DFT results

Compound & Symmetry & Functional & Electronic DOS at the Fermi energy [per eV per atom] \\
\hline
BaAg6Zn6 & Immm & r2SCAN & 0.34 \\
monoclinic CuAuTeSe3 & #11 & r2SCAN & 0.017 \\